We ran r2SCAN+rVV10 on amorphous Ge5Te89Se6 (remark: a learned potential made the glass) and found that its material density is 5.605 g cm⁻³, its modulus of elasticity is 18.3 GPa, its mean coordination number (MCN) is 2.29, its bond length (mean) is 2.782 Å and its formation energy is 0.103 eV/atom.

When melt-quenched amorphous (Y2O3)0.372(ZrO2)0.423(Lu2O3)0.088(TiO2)0.117 is calculated with r2SCAN+rVV10 (remark: a learned potential made the glass), the material density is 5.686 g cm⁻³, the modulus of elasticity is 130 GPa, the mean cationic coordination number ⟨CN⟩ is 6.33, the bond length (mean) is 2.219 Å and the formation energy is -3.75 eV/atom.

We ran r2SCAN+rVV10 on melt-quenched amorphous Ge8Se71S21 (at.%) (remark: a learned potential made the glass) and found that its material density is 3.769 g cm⁻³, its modulus of elasticity is 12.2 GPa, its mean coordination number (MCN) is 2.16, its bond length (mean) is 2.308 Å and its formation energy is 0.0193 eV/atom.

We ran r2SCAN+rVV10 on melt-quenched amorphous (SiO2)0.718(La2O3)0.205(Al2O3)0.077 (remark: a learned potential made the glass) and found that its material density is 3.952 g cm⁻³, its modulus of elasticity is 77.6 GPa, its mean cationic coordination number ⟨CN⟩ is 5.07, its bond length (mean) is 2.054 Å and its formation energy is -3.29 eV/atom.

When amorphous In59Sn26Si8Ga7 oxide is calculated with r2SCAN+rVV10 (remark: a learned potential made the glass), the material density is 6.391 g cm⁻³, the modulus of elasticity is 110 GPa, the mean cationic coordination number ⟨CN⟩ is 5.60, the bond length (mean) is 2.092 Å and the formation energy is -1.90 eV/atom.

When amorphous Al56Zr39Ta5 oxide is calculated with r2SCAN+rVV10 (remark: a learned potential made the glass), the material density is 4.607 g cm⁻³, the modulus of elasticity is 144 GPa, the mean cationic coordination number ⟨CN⟩ is 5.39, the bond length (mean) is 1.973 Å and the formation energy is -3.38 eV/atom.

When melt-quenched amorphous Si16As30Sb11Se43 (at.%) is calculated with a learned potential, the mass density ρm is 4.057 g cm⁻³, the number density is 32.87 atoms/nm³ and the average CN is 2.762.

We ran r2SCAN+rVV10 on melt-quenched amorphous (In2O3)0.639(ZnO)0.213(SnO2)0.148 (remark: a learned potential made the glass) and found that its material density is 6.780 g cm⁻³, its modulus of elasticity is 112 GPa, its mean cationic coordination number ⟨CN⟩ is 5.52, its bond length (mean) is 2.139 Å and its formation energy is -1.75 eV/atom.

We ran r2SCAN+rVV10 on melt-quenched amorphous Si0.75Y0.25O1.685N0.127 (remark: a learned potential made the glass) and found that its material density is 3.200 g cm⁻³, its modulus of elasticity is 89.3 GPa, its mean cationic coordination number ⟨CN⟩ is 4.59, its bond length (mean) is 1.880 Å and its formation energy is -3.02 eV/atom.

We ran r2SCAN+rVV10 on amorphous Ge24As14Se62 (remark: a learned potential made the glass) and found that its material density is 4.290 g cm⁻³, its modulus of elasticity is 15.9 GPa, its mean coordination number (MCN) is 2.62, its bond length (mean) is 2.398 Å and its formation energy is -0.151 eV/atom.

When melt-quenched amorphous (HfO2)0.58(TiO2)0.34(SrO)0.08 is calculated with r2SCAN+rVV10 (remark: a learned potential made the glass), the material density is 7.214 g cm⁻³, the modulus of elasticity is 123 GPa, the mean cationic coordination number ⟨CN⟩ is 6.17, the bond length (mean) is 2.102 Å and the formation energy is -3.57 eV/atom.

When a-Fe59Al18Si5B18 (at.%) is calculated with r2SCAN meta-GGA (remark: a learned potential made the glass), the material density is 6.178 g cm⁻³, the mean coordination number (MCN) is 11.9, the bond length (mean) is 2.492 Å and the formation energy is -0.0674 eV/atom.

We ran r2SCAN+rVV10 on melt-quenched amorphous Ge23Te44Se33 (at.%) (remark: a learned potential made the glass) and found that its material density is 4.935 g cm⁻³, its modulus of elasticity is 18.0 GPa, its mean coordination number (MCN) is 2.52, its bond length (mean) is 2.551 Å and its formation energy is -0.0458 eV/atom.

We ran r2SCAN+rVV10 on melt-quenched amorphous As20Te53S27 (at.%) (remark: a learned potential made the glass) and found that its material density is 4.797 g cm⁻³, its modulus of elasticity is 18.7 GPa, its mean coordination number (MCN) is 2.31, its bond length (mean) is 2.564 Å and its formation energy is 0.0517 eV/atom.

When melt-quenched amorphous Si0.62Al0.38O1.272N0.359 is calculated with r2SCAN+rVV10 (remark: a learned potential made the glass), the material density is 2.735 g cm⁻³, the modulus of elasticity is 131 GPa, the mean cationic coordination number ⟨CN⟩ is 4.12, the bond length (mean) is 1.720 Å and the formation energy is -2.55 eV/atom.

When amorphous Ni44Ti27Al19P10 is calculated with r2SCAN meta-GGA (remark: a learned potential made the glass), the material density is 5.987 g cm⁻³, the mean coordination number (MCN) is 12.0, the bond length (mean) is 2.635 Å and the formation energy is -0.551 eV/atom.

When melt-quenched amorphous (SnO2)0.68(ZnO)0.14(HfO2)0.12(GeO2)0.06 is calculated with r2SCAN+rVV10 (remark: a learned potential made the glass), the material density is 6.724 g cm⁻³, the modulus of elasticity is 125 GPa, the mean cationic coordination number ⟨CN⟩ is 5.73, the bond length (mean) is 2.053 Å and the formation energy is -1.97 eV/atom.

We ran r2SCAN+rVV10 on amorphous Si54B21Sr15Ti10 oxide (remark: a learned potential made the glass) and found that its material density is 2.739 g cm⁻³, its modulus of elasticity is 57.6 GPa, its mean cationic coordination number ⟨CN⟩ is 4.39, its bond length (mean) is 1.866 Å and its formation energy is -2.97 eV/atom.

When melt-quenched amorphous (Ta2O5)0.555(HfO2)0.319(Nb2O5)0.126 is calculated with r2SCAN+rVV10 (remark: a learned potential made the glass), the material density is 7.207 g cm⁻³, the modulus of elasticity is 88.1 GPa, the mean cationic coordination number ⟨CN⟩ is 5.69, the bond length (mean) is 1.979 Å and the formation energy is -3.10 eV/atom.

When melt-quenched amorphous (Al2O3)0.419(SiO2)0.529(Y2O3)0.051 is calculated with r2SCAN+rVV10 (remark: a learned potential made the glass), the material density is 2.961 g cm⁻³, the modulus of elasticity is 107 GPa, the mean cationic coordination number ⟨CN⟩ is 4.39, the bond length (mean) is 1.791 Å and the formation energy is -3.15 eV/atom.

We ran r2SCAN+rVV10 on melt-quenched amorphous (SiO2)0.59(ZnO)0.32(GeO2)0.09 (remark: a learned potential made the glass) and found that its material density is 3.063 g cm⁻³, its modulus of elasticity is 53.5 GPa, its mean cationic coordination number ⟨CN⟩ is 3.95, its bond length (mean) is 1.744 Å and its formation energy is -2.47 eV/atom.

We ran r2SCAN+rVV10 on amorphous Al77P23 oxide (remark: a learned potential made the glass) and found that its material density is 2.951 g cm⁻³, its modulus of elasticity is 115 GPa, its mean cationic coordination number ⟨CN⟩ is 4.41, its bond length (mean) is 1.747 Å and its formation energy is -3.01 eV/atom.

When a-Co66Ti12B22 (at.%) is calculated with r2SCAN meta-GGA (remark: a learned potential made the glass), the material density is 7.669 g cm⁻³, the mean coordination number (MCN) is 12.2, the bond length (mean) is 2.438 Å and the formation energy is -0.100 eV/atom.

When a-Co59Fe31B10 (at.%) is calculated with r2SCAN meta-GGA (remark: a learned potential made the glass), the material density is 8.218 g cm⁻³, the mean coordination number (MCN) is 12.4, the bond length (mean) is 2.486 Å and the formation energy is 0.0516 eV/atom.